Zr at an interstitial site in diamond cubic silicon (charge +1, spin 3/2, about Td symmetry, nucleus: Si with 4 Si at 2.32 to 2.47 Å and 1 Zr at 2.53 Å, 2.53 Å from the atom with the most spin, mean of 4 alike) was studied in HSE06 (remark: the isotropic part lacks core polarization), where its ²⁹Si isotropic hf coupling (A$_{xx}$ + A$_{yy}$ + A$_{zz}$)/3 equals -1.95 MHz and its anisotropic ²⁹Si hyperfine constant b (A∥ = a + 2b) equals -0.84 MHz.